[r2SCAN] monoclinic O5TaV in P2_1/c: formation enthalpy = -2.83 eV/atom
[HSE06] Ni0.5Ca0.5Nb2O6 in Pbcn, random alloy: calculated energy gap = 4.57 eV
[r²SCAN with HSE06 band edges] Mg3(BO3)2 in Pnnm, Li on Mg's site, site 2a at 0 0 0 (remark: further charges may be stable): (0/−) level relative to the valence band maximum = 2.00 eV, (0/−) level's depth below the conduction band minimum = 5.27 eV
[r²SCAN+rVV10 with HSE06 band edges] GeAsS in Pnna, S vacancy (remark: further charges may be stable): PL FWHM (300 K, hole capture, initial charge -1) = 0.26 eV
[r2SCAN] orthorhombic CaNi2O5 in Pmmn, (021) surface, terminated by 2 O, with O beneath: Ni magnetic moment (topmost sites, within atomic spheres) = 1.60 μ_B
[r2SCAN] gamma-AlTi, Si at infinite dilution (remark: it replaces Al): solution energy at the solubility limit = 0.68 eV, volume change of the host lattice = -4.7 Å³ per solute atom
[DD-RSH-CAM] rhombohedral Mg2P2Se6 in R-3, point defect Cl_Se: (+/0) level relative to the valence band maximum = 1.44 eV, (+/0) level's depth below the conduction band minimum = 1.99 eV, (0/−) level relative to the valence band maximum = 1.54 eV, (0/−) level's depth below the conduction band minimum = 1.90 eV
[r²SCAN+rVV10 with HSE06 band edges] zinc-blende InP, point defect Si_i, in the growth that favours it most: formation energy (charge +2, Fermi level at VBM) = 1.49 eV, formation energy (charge 0, Fermi level at VBM) = 3.88 eV, formation energy (charge -1, Fermi level at VBM) = 5.62 eV, formation energy (charge -2, Fermi level at VBM) = 7.24 eV
[r²SCAN+rVV10 with HSE06 band edges] In7GaP8 in F-43m, Tb on In's site, site 24g at 0.0 0.25 0.25, in the growth that favours it most: formation energy (charge 0, Fermi level at VBM) = 1.81 eV
[r2SCAN] BaAg2CuV2O8 in P-1, (001) surface, ending in half a plane of Cu over O, O, Ag, O, V, O and Ba: offset of the empty surface band minimum below the bulk CBM = 0.72 eV, half the trace of the surface stress tensor (tensile positive) = 0.7 N/m
[HSE06] trigonal At2Ti in P-3m1: calculated band gap energy Eg of the free-standing monolayer = 2.38 eV
[r2SCAN] tetragonal AuHfZr in I4mm, (001) surface, terminated by a half layer of Au, with Zr beneath and, on the other side, terminated by a half layer of Au, with Hf beneath: averaged surface energy E_surf = 1.56 J/m², tensile surface stress averaged over both faces and all in-plane directions = 2.3 N/m